Calculated properties

crystal & system & method & remark & result \\
\hline
a-In–Ga–Zn–O with cation ratio In:Ga:Zn = 1:1:4 & Zn atom (bonded to 4 O; 3.38 Å from the defect) at an O vacancy with one H 2.1 Å away (charge -1; as H on metal; the missing O was bonded to 1 Ga and 2 Zn; the metals nearest to the vacant site are Ga at 1.5 Å, Zn at 1.6 Å, Zn at 1.9 Å, Ga at 3.3 Å and Zn at 3.4 Å) & HSE06 on r²SCAN geometries & such values missed their lab check; a learned potential made the glass; it may ionize in a larger cell; metals trap two of the electrons, and in HSE06 such forms are almost never as stable as charge +1 & quadrupole coupling C_Q of ⁶⁷Zn -20.5 MHz \\
amorphous In-Zn oxide (In:Zn = 1:3) & Zn atom (bonded to 5 O; 3.10 Å from the defect) at an O vacancy holding one H (charge -1; as H on metal; the missing O was bonded to 1 In and 3 Zn; nearest metals Zn at 1.9 Å, Zn at 2.0 Å, Zn at 2.1 Å, In at 2.2 Å and Zn at 3.1 Å) & LAK on r²SCAN geometries & such values missed their lab check; a learned potential made the glass; it may ionize in a larger cell; metals trap two of the electrons, and in HSE06 such forms are almost never as stable as charge +1 & quadrupole coupling C_Q of ⁶⁷Zn -29.2 MHz \\
amorphous In-Ga-Zn oxide (In:Ga:Zn = 1:4:1) & Zn atom (bonded to 4 O; 2.44 Å from the defect) at interstitial H (charge +1; as a hydroxyl; nearest metals Ga at 2.4 Å, Ga at 2.4 Å, Zn at 2.4 Å, Ga at 2.8 Å and Zn at 3.1 Å) & r²SCAN & such values missed their lab check; a learned potential made the glass & quadrupole coupling C_Q of ⁶⁷Zn -34.6 MHz; field-gradient asymmetry η 0.66 \\
amorphous InGaZnO4 (cooled at 3 K/ps) & Zn atom (bonded to 5 O at 1.96 to 2.25 Å), defect-free, quenched sample 6 & LAK on r²SCAN geometries & such values missed their lab check; a learned potential made the glass & quadrupole coupling C_Q of ⁶⁷Zn 11.6 MHz \\
a-In–Ga–Zn–O with cation ratio In:Ga:Zn = 1:2:1 & Zn atom (bonded to 4 O; 3.03 Å from the defect) at interstitial H (charge +1; as a hydroxyl; nearest metals Ga at 2.5 Å, In at 2.7 Å, In at 3.0 Å, Zn at 3.0 Å and Ga at 3.1 Å) & r²SCAN & such values missed their lab check; a learned potential made the glass; the sign means little, as η is near 1 & quadrupole coupling C_Q of ⁶⁷Zn -18.9 MHz; field-gradient asymmetry η 0.96 \\
amorphous gallium-zinc oxide (1:5 Ga:Zn) & Zn atom (bonded to 3 O; to 4 O without the defect; 1.86 Å from the defect) at an O vacancy (charge +2; the missing O was bonded to 4 Zn; nearest metals Zn at 1.6 Å, Zn at 1.9 Å, Zn at 2.2 Å, Zn at 2.5 Å and Zn at 3.1 Å) & LAK on r²SCAN geometries & such values missed their lab check; a learned potential made the glass; includes a lasting rearrangement of the glass & quadrupole coupling C_Q of ⁶⁷Zn 45.8 MHz \\
amorphous gallium-zinc oxide (1:1 Ga:Zn) & Zn atom (bonded to 4 O at 1.92 to 2.15 Å), defect-free, melt-quenched sample 3 & r²SCAN with semicore states & such values missed their lab check; a learned potential made the glass & quadrupole coupling C_Q of ⁶⁷Zn -25.2 MHz \\
amorphous gallium-zinc oxide (1:2 Ga:Zn) & Zn atom (bonded to 4 O; 2.93 Å from the defect) at interstitial H (charge +1; as a hydroxyl; nearest metals Zn at 2.2 Å, Ga at 2.5 Å, Zn at 2.5 Å, Zn at 2.9 Å and Ga at 3.0 Å) & LAK on r²SCAN geometries & such values missed their lab check; a learned potential made the glass; the sign means little, as η is near 1 & quadrupole coupling C_Q of ⁶⁷Zn -24.2 MHz \\
a-In–Ga–Zn–O with cation ratio In:Ga:Zn = 1:1:2 & Zn atom (bonded to 4 O; 2.25 Å from the defect) at an O vacancy holding two H (charge +2; as one H on metal and a hydroxyl; the missing O was bonded to 2 In and 2 Zn; nearest metals Zn at 1.9 Å, In at 2.2 Å, In at 2.5 Å, Zn at 2.6 Å and Ga at 3.3 Å) & HSE06 on r²SCAN geometries & such values missed their lab check; a learned potential made the glass & quadrupole coupling C_Q of ⁶⁷Zn 22.0 MHz \\
a-In–Ga–Zn–O with cation ratio In:Ga:Zn = 1:3:2 & Zn atom (bonded to 4 O; 3.63 Å from the defect) at an O vacancy (charge +2; the missing O was bonded to 1 In, 1 Ga and 2 Zn; nearest metals Ga at 2.0 Å, Zn at 2.1 Å, Zn at 2.5 Å, In at 2.7 Å and Ga at 3.5 Å) & HSE06 on r²SCAN geometries & such values missed their lab check; a learned potential made the glass; includes a lasting rearrangement of the glass & quadrupole coupling C_Q of ⁶⁷Zn 22.8 MHz \\
a-In–Ga–Zn–O with cation ratio In:Ga:Zn = 2:1:3 & Zn atom (bonded to 4 O; 2.40 Å from the defect) at interstitial H (charge -1; as a hydroxyl; nearest metals Zn at 2.4 Å, Ga at 2.5 Å, Ga at 2.5 Å, Ga at 2.6 Å and Zn at 3.3 Å) & HSE06 on r²SCAN geometries & such values missed their lab check; a learned potential made the glass; metals trap two of the electrons, and in HSE06 such forms are almost never as stable as charge +1; includes a lasting rearrangement of the glass & quadrupole coupling C_Q of ⁶⁷Zn 39.2 MHz \\
a-In–Ga–Zn–O with cation ratio In:Ga:Zn = 1:3:6 & Zn atom (neighbours O at 1.93, 2.01 and 2.09 Å; H at 1.63 Å; nearest metal In at 3.14 Å; 1.63 Å from the defect) at an O vacancy holding one H (charge -1; as H on metal; the missing O was bonded to 4 Zn; nearest metals Zn at 1.6 Å, Zn at 1.8 Å, Zn at 1.8 Å, Zn at 2.3 Å and Zn at 3.1 Å) & HSE06 on r²SCAN geometries & such values missed their lab check; a learned potential made the glass; metals trap two of the electrons, and in HSE06 such forms are almost never as stable as charge +1 & quadrupole coupling C_Q of ⁶⁷Zn -13.4 MHz; field-gradient asymmetry η 0.42 \\
amorphous gallium-zinc oxide (2:1 Ga:Zn) & Zn atom (bonded to 4 O; 2.81 Å from the defect) at an O vacancy holding two H (charge +2; as one H on metal and a hydroxyl; the missing O was bonded to 2 Ga and 2 Zn; nearest metals Ga at 1.7 Å, Ga at 2.3 Å, Zn at 2.4 Å, Zn at 2.5 Å and Ga at 3.5 Å) & HSE06 on r²SCAN geometries & such values missed their lab check; a learned potential made the glass & quadrupole coupling C_Q of ⁶⁷Zn -22.9 MHz \\
amorphous gallium-zinc oxide (5:1 Ga:Zn) & Zn atom (bonded to 4 O; 3.35 Å from the defect) at an O vacancy holding one H (charge -1; as H on metal; the missing O was bonded to 3 Ga; nearest metals Ga at 1.5 Å, Ga at 1.5 Å, Ga at 1.8 Å, Ga at 3.3 Å and Ga at 3.5 Å) & r²SCAN & such values missed their lab check; a learned potential made the glass; metals trap two of the electrons & quadrupole coupling C_Q of ⁶⁷Zn 13.2 MHz; field-gradient asymmetry η 0.65 \\
a-In–Ga–Zn–O with cation ratio In:Ga:Zn = 3:2:1 & Zn atom (bonded to 3 O; to 4 O without the defect; 2.86 Å from the defect) at an O vacancy (charge +2; the missing O was bonded to 1 In, 2 Ga and 1 Zn; nearest metals In at 2.3 Å, Ga at 2.3 Å, Ga at 2.4 Å, Zn at 2.9 Å and Ga at 3.0 Å) & LAK on r²SCAN geometries & such values missed their lab check; a learned potential made the glass & quadrupole coupling C_Q of ⁶⁷Zn 45.1 MHz \\
a-In–Ga–Zn–O with cation ratio In:Ga:Zn = 3:1:1 & Zn atom (bonded to 4 O; 3.67 Å from the defect) at an O vacancy (charge 0; the missing O was bonded to 3 In; nearest metals In at 1.7 Å, In at 1.9 Å, In at 2.0 Å, In at 3.6 Å and Zn at 3.7 Å) & LAK on r²SCAN geometries & such values missed their lab check; a learned potential made the glass & quadrupole coupling C_Q of ⁶⁷Zn 28.1 MHz \\
amorphous In-Zn oxide (In:Zn = 1:2) & Zn atom (bonded to 4 O; 3.78 Å from the defect) at an O vacancy holding one H (charge -1; as H on metal; the missing O was bonded to 3 In and 2 Zn; nearest metals In at 1.8 Å, Zn at 2.1 Å, In at 2.3 Å, In at 2.8 Å and Zn at 2.9 Å) & r²SCAN & such values missed their lab check; a learned potential made the glass; it may ionize in a larger cell; metals trap two of the electrons, and in HSE06 such forms are almost never as stable as charge +1 & quadrupole coupling C_Q of ⁶⁷Zn 36.2 MHz; field-gradient asymmetry η 0.62 \\
amorphous indium-zinc oxide (1:1 In:Zn) & Zn atom (bonded to 4 O; 3.79 Å from the defect) at interstitial H (charge +1; as a hydroxyl; nearest metals In at 2.4 Å, Zn at 2.4 Å, In at 2.7 Å, Zn at 2.7 Å and In at 2.7 Å) & r²SCAN & such values missed their lab check; a learned potential made the glass & quadrupole coupling C_Q of ⁶⁷Zn 23.3 MHz; field-gradient asymmetry η 0.57 \\
amorphous indium-zinc oxide (1:5 In:Zn) & Zn atom (bonded to 4 O; 3.59 Å from the defect) (the higher in coupling of 2 such) at an O vacancy holding one H (charge +1; as H on metal; the missing O was bonded to 2 In and 2 Zn; nearest metals Zn at 2.0 Å, Zn at 2.0 Å, In at 2.2 Å, In at 2.9 Å and Zn at 3.2 Å) & r²SCAN & such values missed their lab check; a learned potential made the glass & quadrupole coupling C_Q of ⁶⁷Zn 8.8 MHz; field-gradient asymmetry η 0.82 \\
amorphous indium-zinc oxide (2:1 In:Zn) & Zn atom (bonded to 4 O; 3.20 Å from the defect) at interstitial H (charge +1; as a hydroxyl; nearest metals In at 2.6 Å, Zn at 2.6 Å, In at 2.7 Å, In at 2.7 Å and In at 3.0 Å) & LAK on r²SCAN geometries & such values missed their lab check; a learned potential made the glass; includes a lasting rearrangement of the glass & quadrupole coupling C_Q of ⁶⁷Zn 19.3 MHz \\
a-In–Ga–Zn–O with cation ratio In:Ga:Zn = 2:1:2 & Zn atom (neighbours O at 1.91, 1.97, 2.00 and 2.07 Å; nearest metal Zn at 2.92 Å; 2.37 Å from the defect) at interstitial H (charge +1; as a hydroxyl; nearest metals Zn at 2.4 Å, Zn at 2.4 Å, In at 2.5 Å, In at 2.6 Å and Ga at 2.7 Å) & r²SCAN & such values missed their lab check; a learned potential made the glass & quadrupole coupling C_Q of ⁶⁷Zn 23.8 MHz; field-gradient asymmetry η 0.41 \\